Q: What does r2SCAN+rVV10 give for a Ge atom (bonded to 3 Cu of the surface) of reacted GeH2 (split into Ge (on Cu) and 2 × H (on Cu)) on bare Cu(111) (coverage 1.14 per nm²) (remark: other products may be lower)?
A: The shortest Ge–Cu bond length to the surface is 2.36 Å, the d_max(Ge–Cu) to the surface is 2.37 Å and the z − z(top heavy atom of the adsorbate-free surface) is 1.8 Å.